Computed values

r²SCAN run on Sr5Zn6 in Cmmm finished: DOS near EF (about ±0.4 eV) = 0.801 states/eV per atom
SOGGA run on Ca3Ni8Pt in R-3m, barium-for-calcium substitution (Ba_Ca) (20-fold site), 1 in 9 finished: DOS near EF (about ±0.4 eV) = 1.123 states/eV per atom, electron spin polarization in an energy window around EF = -29.01 %, net magnetic moment of the simulation cell (spin only) = 7.44 μB, maximum spin magnetic moment on a single atom = 0.382 μB
GGA-PBEsol run on GeNb5 in Cmmm finished: DOS near EF (about ±0.4 eV) = 0.858 states/eV per atom
HSE06 run on Mo3TaW8 in C2/m, neutral antisite tungsten on the molybdenum sublattice (W_Mo) (next to 1 Mo and 7 W), 36-atom cell finished: DOS near EF (about ±0.4 eV) = 0.347 states/eV per atom
HSE06 run on Ge2La5Sb in Fmmm, indium-for-germanium substitution (In_Ge) (site 2 of 2), 1 in 8 finished: DOS near EF (about ±0.4 eV) = 0.881 states/eV per atom
HSE06 run on CuGe4Zr2 in Cmcm, silicon-for-germanium substitution (Si_Ge) (site 3 of 4), 12.5% Si finished: DOS near EF (about ±0.4 eV) = 0.234 states/eV per atom
HSE06 run on CuPd3Se6 in R3, nickel-for-palladium substitution (Ni_Pd) (site 1 of 3), 1 in 12 finished: DOS near EF (about ±0.4 eV) = 0.314 states/eV per atom
LDA run on CoGe2NiTiZr in Pm finished: DOS near EF (about ±0.4 eV) = 0.738 states/eV per atom
GAM run on VNi2Si3 in R3m, As substituting for Si (site 2 of 3), 1 in 12 finished: DOS near EF (about ±0.4 eV) = 0.549 states/eV per atom
GGA-PBEsol run on BaNi3 in P6_3/mmc finished: DOS near EF (about ±0.4 eV) = 1.170 states/eV per atom
LDA run on Pt5Ni3 in P4/mmm, Cu substituting for Ni (site 2 of 2), 16.7% Cu finished: DOS near EF (about ±0.4 eV) = 1.513 states/eV per atom, electron spin polarization in an energy window around EF = -17.08 %, net magnetic moment of the simulation cell (spin only) = 4.422 μB, maximum spin magnetic moment on a single atom = 0.610 μB
optB88-vdW run on Pt7Si2Zn in I4/mmm, neutral silicon self-interstitial (Si_i), 30-atom cell finished: DOS near EF (about ±0.4 eV) = 0.379 states/eV per atom
r²SCAN run on Cu3MnTe4 in P-43m finished: DOS near EF (about ±0.4 eV) = 0.590 states/eV per atom, electron spin polarization in an energy window around EF = 15.12 %, maximum spin magnetic moment on a single atom = 3.874 μB
HSE06 run on C2NTa3 in Ama2 finished: DOS near EF (about ±0.4 eV) = 0.309 states/eV per atom
GGA-PBEsol run on O9ReW2 in Cmmm, neutral vacant oxygen site (Va_O) (site 2 of 4), 24-atom cell finished: DOS near EF (about ±0.4 eV) = 0.331 states/eV per atom
r²SCAN+rVV10 run on CuAl2-type FeGe2, arsenic-for-germanium substitution (As_Ge), 1 in 16 finished: DOS near EF (about ±0.4 eV) = 0.412 states/eV per atom, electron spin polarization in an energy window around EF = -6.28 %, net magnetic moment of the simulation cell (spin only) = 13.35 μB, maximum spin magnetic moment on a single atom = 2.010 μB